Computed values

Calculations on Ag3Co4Ir [No. 156] with PBEsol yield an enthalpy of formation of 0.2 eV atom⁻¹.

With mBEEF, we obtain for I4In2RbTl [No. 10] an enthalpy of formation of -0.9 eV atom⁻¹.

With PBEsol, we obtain for C4SiTaTi2 [No. 156] an enthalpy of formation of -0.1 eV atom⁻¹.

Calculations on dicobalt boride (Co2B) [No. 140] with MS-PBEl (remark: doubtful: it includes the strain energy of another functional's geometry) yield an enthalpy of formation of -0.2 eV atom⁻¹.

With r2SCAN+SOC, we obtain for CuHfPd [No. 123] (remark: doubtful: it includes the strain energy of another functional's geometry) an enthalpy of formation of -0.5 eV atom⁻¹.

With PBEsol, we obtain for Ag3Au2Mg2 [No. 12] an enthalpy of formation of -0.3 eV atom⁻¹.

Calculations on La2RhAs2 [P63/mmc] with r²SCAN yield an enthalpy of formation of -1.5 eV atom⁻¹.

Calculations on HfMo2N6Nb3 [No. 156] with PET-OMAD-S (machine-learned potential) yield an enthalpy of formation of -1.1 eV atom⁻¹.